Calculated properties

orthorhombic ordered Ta0.5Nb1.5Ni(133) surface (space group Fmm2, #42), no spin by r2SCAN → specific surface energy 2.80 J/m^2
tetragonal Au3Ag2(001) surface (space group P4/m, #83) by PBEsol → specific surface energy 1.18 J/m^2
orthorhombic BiY6Se4(013) surface (space group Cmcm, #63) by r2SCAN → specific surface energy 0.77 J/m^2
tetragonal CuHfSi2(102) surface (space group P4/nmm, #129) by r2SCAN → specific surface energy 1.78 J/m^2
magnesium aluminium oxide spinel(100) surface (space group Fd-3m, #227) by r2SCAN (remark: may be polar) → specific surface energy 2.47 J/m^2; vs experimental value: MgAl2O4 (spinel, Fd-3m): mean surface energy = 1.8 J/m² (surface enthalpy, average over faces, derived indirectly, oxide melt solution calorimetry)
orthorhombic Al5Si(010) surface (space group Cmmm, #65) by r2SCAN → specific surface energy 0.94 J/m^2
rhombohedral barium tetrahydroaluminate(20-25) surface (space group R-3m, #166) by r2SCAN → specific surface energy 0.19 J/m^2
Sc6Co2Ge (space group Immm), (100) surface, no spin by r2SCAN → specific surface energy 1.43 J/m^2
orthorhombic V3Ta2B6(081) surface (space group Cmmm, #65) by r2SCAN → specific surface energy 3.28 J/m^2
C12H7O3F (space group P-1), (001) surface by r²SCAN+rVV10 → specific surface energy 0.15 J/m^2
ZrW2 (space group Fd-3m), (111) surface by r2SCAN → specific surface energy 3.25 J/m^2
tetragonal La2CaTe4(211) surface (space group I-42d, #122) by r2SCAN (remark: perhaps lowered by a distortion) → specific surface energy 0.48 J/m^2